Within LAK on r2SCAN geometries, the P-4m2 phase of InAlP2 with beryllium substituted for 3.12% of its indium atoms (3.4×10²⁰ dopants per cm³) (ordered alloy, periodic array of neutral dopants, at the undoped r2SCAN lattice, no spin-orbit coupling) (remark: the same calculation in HSE06 missed its lab check) is found to have an optical effective mass of the undoped host at the same hole concentration in the rigid-band approximation of 0.636 m_e and an unscreened intraband plasma energy ħω_p of the dopant-free host with the Fermi level rigidly shifted to the same hole density of 0.859 eV.